First-principles data

According to r2SCAN+D3(BJ)-ATM+SOC, Rh3Hg2Sb (space group P-3m1) has an atomic volume of 16.7 Å³/atom.
At the r2SCAN+rVV10 level, monoclinic barium metatantalate (space group C2/m, No. 12) shows an atomic volume of 15.4 Å³/atom.